Computed values

MACE-MPA-0 (machine-learned potential) predicts that TiTaNbMo<sub>5</sub> [Immm] has an atomic volume of 16.4 Å³/atom.
HSE06 predicts that arsenic incorporated on the tellurium sublattice (next to 1 Au and 2 Sb) in BaAuSbTe<sub>3</sub> [P2<sub>1</sub>/m] (substitution level 1/12) has a substitution energy E<sub>sub</sub> of 0.83 eV.
HSE06 gives carbon incorporated on the aluminum sublattice in Al<sub>6</sub>Ge<sub>5</sub> [R-3c] (2.78% C-doped) a calculated width of the largest electronic gap close to E<sub>F</sub> of 0.218 eV and a calculated E<sub>gap</sub> (HOMO-LUMO) of 0.000 eV.
r2SCAN+D3(BJ)-ATM predicts that the (100) surface plane of AcHO<sub>2</sub> [P2<sub>1</sub>/m] (film thickness 8.7 Å) has a CBM depth below vacuum of 1.17 eV.
PBEsol predicts that the (110) surface plane of ScZrRuCo [P4mm] (film thickness 9.0 Å) has a magnetic moment per atom of 0.00 μB per atom.
HSE06 gives a neutral La vacancy in SrLaPt2P2 [P-3m1] (24-atom cell) a density of states within about 0.4 eV of the Fermi energy of 0.438 states/eV per atom.
PBEsol gives the (010) surface plane of PdGa<sub>3</sub>Sn [P2<sub>1</sub>/m] (film thickness 7.8 Å) a work function of 4.28 eV.
vdW-DF-C09 gives IrNiAg5 [Cm] (remark: doubtful: it includes the strain energy of another functional's geometry) an enthalpy of formation of 0.30 eV per atom.